Simulation summary

formula	case	theory	remark	O 1s binding energy shift in the initial-state approximation, relative to the O mean in the pristine film [eV]	initial-state oxygen 1s core-electron binding energy minus that of the same atom without the defect [eV]
amorphous In-Ga-Zn oxide (In:Ga:Zn = 3:1:2)	O atom (bonded to 2 In and 2 Zn; to 3 In and 1 Zn without the defect; 2.02 Å from the defect) at an O vacancy (charge +2; the missing O was bonded to 2 In and 2 Zn; nearest metals Zn at 2.1 Å, In at 2.4 Å, In at 2.5 Å, Zn at 2.5 Å and In at 3.2 Å)	DFT (r2SCAN)	not checked against measurements; a learned potential made the glass; without the cell's charged background, about 0.2 eV higher per unit of positive charge; with the core hole its sign may differ	0.37	0.30
low-density a-InGaZnO4 (ρ = 5.53 g/cm³)	O atom (bonded to 4 In; 3.97 Å from the defect) at interstitial H (charge +1; as a hydroxyl; nearest metals Ga at 2.4 Å, In at 2.7 Å, Ga at 2.8 Å, Zn at 2.9 Å and In at 3.5 Å)	DFT (r2SCAN)	not checked against measurements; a learned potential made the glass; without the cell's charged background, about 0.2 eV higher per unit of positive charge; with the core hole its sign may differ	0.15	0.08
glassy Ga2O3	O atom (bonded to 3 Ga; 3.83 Å from the defect) at interstitial H (charge +1; as a hydroxyl; nearest metals Ga at 2.5 Å, Ga at 2.6 Å, Ga at 2.9 Å, Ga at 3.0 Å and Ga at 3.3 Å)	DFT (r2SCAN)	not checked against measurements; a learned potential made the glass; without the cell's charged background, about 0.2 eV higher per unit of positive charge; with the core hole its sign may differ	0.26	0.02
amorphous mixed oxide of indium, gallium and zinc in the atomic proportions 2:1:1	O atom (bonded to 2 In and 2 Zn; 2.68 Å from the defect) at an O vacancy holding one H (charge +1; as H on metal; the missing O was bonded to 1 In, 1 Ga and 2 Zn; nearest metals In at 1.9 Å, Zn at 2.0 Å, Zn at 2.1 Å, Ga at 2.2 Å and Ga at 3.6 Å)	DFT (r2SCAN)	not checked against measurements; a learned potential made the glass; without the cell's charged background, about 0.2 eV higher per unit of positive charge; with the core hole its sign may differ	-0.31	-0.12
amorphous Ga-Zn-O with Ga:Zn = 5:1	O atom (of a hydroxyl; neighbours Ga at 1.89 Å (which has 5 O), Ga at 1.90 Å (5 O); H at 1.004 Å; 1.0 Å from the defect) at interstitial H (charge +1; as a hydroxyl; nearest metals Zn at 2.4 Å, Ga at 2.6 Å, Ga at 2.6 Å, Zn at 2.8 Å and Zn at 2.8 Å)	DFT (r2SCAN)	not checked against measurements; a learned potential made the glass; without the cell's charged background, about 0.2 eV higher per unit of positive charge; with the core hole its sign may differ	0.21	1.11
amorphous mixed oxide of indium, gallium and zinc in the atomic proportions 4:2:3	O atom (bonded to 1 In, 1 Ga and 2 Zn; 3.77 Å from the defect) at interstitial H (charge +1; as a hydroxyl; nearest metals Zn at 2.3 Å, Zn at 2.4 Å, In at 2.7 Å, In at 2.8 Å and Ga at 2.9 Å)	DFT (r2SCAN)	not checked against measurements; a learned potential made the glass; the structure isn't a minimum in HSE06; includes a lasting rearrangement of the glass; without the cell's charged background, about 0.2 eV higher per unit of positive charge; with the core hole its sign may differ	0.23	-0.23
amorphous In-Zn-O with In:Zn = 1:1	O atom (bonded to 3 In and 1 Zn; to 2 In and 1 Zn without the defect; 3.26 Å from the defect) at an O vacancy (charge +2; the missing O was bonded to 4 In; nearest metals In at 1.8 Å, In at 2.3 Å, In at 2.7 Å, In at 2.7 Å and In at 3.4 Å)	DFT (r2SCAN)	not checked against measurements; a learned potential made the glass; the structure isn't a minimum in HSE06; includes a lasting rearrangement of the glass; without the cell's charged background, about 0.2 eV higher per unit of positive charge; with the core hole its sign may differ	0.28	-0.02
amorphous In-Ga-Zn oxide (In:Ga:Zn = 2:2:1)	O atom (bonded to 1 In, 1 Ga and 1 Zn; 3.43 Å from the defect) at interstitial H (charge -1; as a hydroxyl; nearest metals Zn at 2.6 Å, In at 2.7 Å, In at 2.8 Å, In at 3.0 Å and Ga at 3.2 Å)	DFT (r2SCAN)	not checked against measurements; a learned potential made the glass; metals trap two of the electrons, and in HSE06 such forms are almost never as stable as charge +1; includes a lasting rearrangement of the glass; without the cell's charged background, about 0.2 eV higher per unit of positive charge; with the core hole its sign may differ	-0.24	-0.32